Calculated properties

Calculations on BAl2P2As in P3m1 with PBEsol yield a B_0 of 94 GPa.

With rev-vdW-DF2, we obtain for BaPbZn2O2S2 in P3m1 a B_0 of 65 GPa.

With MACE-MPA-0 (machine-learned potential), we obtain for the Ti-Cu-Al compound TiCuAl2 in P4/mmm (remark: doubtful: it relaxed to a cell whose proportions differ from the given one's by over 8%) a B_0 of 127 GPa.

Calculations on the V-Pt compound VPt3 in Pmmn with SevenNet-0 (machine-learned potential) yield a B_0 of 257 GPa.

Calculations on the Re-Ir compound ReIr8 in I4/mmm with r2SCAN yield a B_0 of 379 GPa.

With HSE06, we obtain for cesium gold oxide (CsAuO) in I4/mmm a B_0 of 24 GPa.

With r2SCAN, we obtain for TaZnAl2 in P4/mmm a B_0 of 140 GPa.

Calculations on rutile TiO2 in P42/mnm with PBEsol yield a B_0 of 227 GPa. When TiO2 (P42/mnm) is measured, the bulk modulus is 215 GPa (rutile).

With PBEsol, we obtain for the Sc-Fe-Ga-Sn compound Sc2FeGa4Sn2 in I4/mmm a B_0 of 88 GPa.

Calculations on the Mg-Ni-Ga compound MgNi2Ga in P4_2/mmc with PBEsol yield a B_0 of 127 GPa.

Calculations on double perovskite Ca2LaNbO6 with MACE-MPA-0 (machine-learned potential) yield a B_0 of 122 GPa.

With MACE-MPA-0 (machine-learned potential), we obtain for Mn2Fe5Pd in P4mm a B_0 of 121 GPa.

With PET-OMAD-S (machine-learned potential), we obtain for TaAg3Al2 in P63/mmc a B_0 of 125 GPa.

With PBEsol, we obtain for CaCu2AsSb in P3m1 a B_0 of 65 GPa.

Calculations on fcc Ru with EAM (force field) yield a B_0 of 326 GPa. When Ru (P63/mmc) is measured, the bulk modulus is 320.8 GPa (298 K, isothermal).

With PBEsol, we obtain for the Fe-Al-Ga compound Fe14AlGa in Cmmm a B_0 of 185 GPa.

With PBEsol, we obtain for the Mn-Pt-Al compound Mn6PtAl in Pm-3 a B_0 of 257 GPa.

Calculations on CuAgIn2S3Te in Cm with MACE-MPA-0+D3(BJ) (machine-learned potential) yield a B_0 of 56 GPa.

With PBEsol, we obtain for Li4ZrS4 in I-42m a B_0 of 27 GPa.

Calculations on the Lu-Ru-Zn compound LuRuZn4 in F-43m with HSE06 yield a B_0 of 120 GPa.

Calculations on the Sr-Ru-Au-Zn compound Sr2RuAuZn6 in C2/m with PET-MAD-S 1.6 (machine-learned potential) (remark: doubtful) yield a B_0 of 63 GPa.

Calculations on Ag2Au5 in R-3m with PET-OMat-S (machine-learned potential) yield a B_0 of 119 GPa.

With r2SCAN, we obtain for Rb4IrS4 in C2/m (on the lattice of Cs4IrS4) a B_0 of 10 GPa.

With rVV10, we obtain for the Ca-Pd-Cu-Zn compound Ca4PdCuZn2 in P-6m2 a B_0 of 30 GPa.

With r2SCAN, we obtain for Ca4N2BrI in R-3m a B_0 of 58 GPa.

With MEAM (force field), we obtain for the Pt-Cu compound Pt5Cu in P-62m a B_0 of 252 GPa.

Calculations on the Mn-Ni compound Mn5Ni7 in Cmmm with r2SCAN yield a B_0 of 151 GPa.

With MACE-MPA-0 (machine-learned potential), we obtain for calcium magnesium gold silicide (CaMgAuSi2) in I-4m2 a B_0 of 75 GPa.

With PET-OMAD-S (machine-learned potential), we obtain for Hf3ScP4 in P3m1 a B_0 of 133 GPa.

Calculations on the Zn-Pd-In compound ZnPd2In in Fm-3m with r2SCAN yield a B_0 of 146 GPa.

Calculations on PbO in Fm-3m (on the lattice of BaO) with r2SCAN yield a B_0 of 39 GPa. When unstrained PbO (phase not stated) is measured, the bulk modulus is 23.1 GPa.

With MACE-MPA-0 (machine-learned potential), we obtain for Cr13CoIr2 in P4/mmm a B_0 of 176 GPa.